Relaxed structures from a DFT study of C on O's site next to Si on Hf's site in HfZrO4 (Pc); polar orthorhombic phase, Hf and Zr in alternate (001) planes, on the O site with 2 Hf and 2 Zr at a mean 2.19 Å

They can include metastable forms, forms that only their symmetry keeps from distorting, and reference structures, such as a clean host or a free molecule. Many lattices were held, and may come from another functional. Learned potentials proposed many of the starting structures, and made any amorphous part.

A supercell with the defect (1 C, 23 Hf, 95 O, 1 Si and 24 Zr atoms, charge -1, net moment 1 μB), relaxed in HSE06:
144
Lattice="-5.2731 -10.1022 5.0861 -5.25 5.0511 -10.1482 5.2808 -5.0511 -10.1641" pbc="T T T"
Zr -0.127 -1.185 -17.759
O -1.38 -4.88 -16.522
O -1.35 0.213 -16.458
O -0.692 -2.195 -15.969
O -3.287 -2.941 -15.895
Hf -2.431 -6.221 -15.242
Hf 0.192 -3.871 -15.244
Hf -2.446 -1.172 -15.226
O -3.818 -5.271 -13.964
O -1.178 -4.89 -13.996
O -1.121 0.157 -13.943
O -3.651 -0.24 -13.843
O -1.908 -7.247 -13.454
O -4.556 -7.935 -13.394
O -4.531 -2.89 -13.44
O 0.733 -2.868 -13.444
O -1.862 -2.23 -13.404
Zr -2.763 -8.915 -12.673
Zr -5.437 -6.253 -12.664
Zr -0.14 -6.242 -12.703
Zr -2.779 -3.876 -12.704
Zr 2.477 -3.853 -12.696
Zr -0.125 -1.201 -12.671
Zr -2.721 1.145 -12.664
O -4.009 -10.298 -11.394
O -1.385 -9.926 -11.414
O -4.058 -5.235 -11.411
O 1.228 -5.229 -11.436
O -1.398 -4.876 -11.439
O 3.856 -4.835 -11.391
O -4.021 -0.172 -11.377
O -1.391 0.168 -11.39
O -3.369 -7.892 -10.892
O -0.715 -7.265 -10.919
O -3.33 -2.866 -10.865
O 1.91 -2.843 -10.886
O -5.98 -2.197 -10.888
O -3.341 2.208 -10.877
O -6.058 -7.281 -10.849
O -0.704 -2.193 -10.837
Hf 0.223 -8.915 -10.151
Hf -2.433 -6.228 -10.154
Hf 2.822 -6.239 -10.152
Hf -5.085 -3.856 -10.16
Hf 0.189 -3.889 -10.155
Hf -5.059 1.19 -10.157
Hf -2.426 -11.276 -10.142
Hf -5.06 -8.941 -10.133
Hf -2.441 -1.194 -10.125
O -3.787 -10.272 -8.874
O -1.157 -9.939 -8.896
O -3.83 -5.249 -8.896
O 1.443 -5.2 -8.937
O -6.474 -4.889 -8.897
O -1.188 -4.872 -8.933
O 4.068 -4.878 -8.869
O -3.809 -0.173 -8.873
O -6.444 0.178 -8.93
O -1.171 0.176 -8.877
O 0.725 -7.923 -8.354
O -1.911 -7.276 -8.422
O 3.355 -7.236 -8.36
O -4.568 -2.87 -8.367
O -7.191 -2.175 -8.368
O -1.923 -12.271 -8.335
O -4.554 -7.923 -8.34
O -7.191 -7.241 -8.339
O 0.704 -2.883 -8.31
O -1.911 -2.173 -8.297
O -4.539 2.182 -8.344
Zr -0.148 -11.288 -7.613
Zr -2.755 -8.906 -7.594
Zr 2.478 -8.91 -7.619
Zr -5.416 -6.242 -7.605
Zr -0.147 -6.216 -7.561
Zr 2.422 -3.954 -7.556
Zr -2.79 -3.899 -7.615
Zr -8.046 -3.839 -7.59
Zr -5.413 -1.182 -7.629
Zr -0.131 -1.183 -7.612
Zr -2.771 1.183 -7.596
O -1.545 -5.039 -6.482
O 1.229 -10.307 -6.352
O 1.393 -5.458 -6.436
O -4.04 -10.286 -6.307
O -1.414 -9.957 -6.329
O -9.32 -5.205 -6.293
O -4.109 -5.2 -6.344
O -6.705 -4.88 -6.33
O -4.047 -0.178 -6.332
O -1.401 0.138 -6.323
O -0.721 -12.3 -5.761
O -3.356 -7.901 -5.803
O -5.991 -7.259 -5.79
O -0.722 -7.336 -5.846
O -8.625 -2.847 -5.78
O -3.337 -2.842 -5.798
O -5.994 -2.211 -5.831
O -3.334 2.188 -5.788
O 1.691 -3 -5.582
O -0.664 -2.176 -5.626
Hf -5.066 -8.921 -5.06
Hf 0.202 -8.95 -5.077
Hf -7.715 -6.23 -5.055
Hf -2.413 -6.217 -5.065
Hf -5.092 -3.871 -5.08
Hf 0.175 -13.963 -5.033
Hf -2.454 -11.296 -5.042
Hf -2.478 -1.173 -5.04
Si 0.194 -3.323 -4.762
C -0.983 -4.614 -4.107
O -3.828 -10.282 -3.783
O -1.199 -9.93 -3.797
O -9.083 -5.228 -3.783
O -3.828 -5.244 -3.824
O -6.45 -4.876 -3.807
O -3.843 -0.162 -3.821
O -1.21 0.246 -3.801
O -4.541 -7.922 -3.259
O -7.18 -7.237 -3.263
O -1.896 -7.192 -3.269
O -4.548 -2.856 -3.308
O 0.701 -2.774 -3.253
O -1.968 -12.302 -3.211
O -1.972 -2.042 -3.179
Zr -0.082 -6.178 -2.64
Zr -2.755 -3.848 -2.617
Zr -2.762 -8.89 -2.521
Zr -5.401 -6.225 -2.528
Zr -0.195 -1.079 -2.48
O -1.379 -4.847 -1.35
O -4.02 -5.227 -1.271
O -4.03 -10.319 -1.233
O -1.43 -9.932 -1.243
O -3.357 -7.906 -0.721
O -5.984 -7.262 -0.719
O -3.345 -2.851 -0.707
O -0.71 -2.167 -0.699
Hf -2.462 -11.287 0.046
Hf -5.079 -8.925 0.012
Hf -2.424 -6.205 -0.047
O -3.846 -10.265 1.29
O -3.816 -5.238 1.254
O -4.575 -7.923 1.814
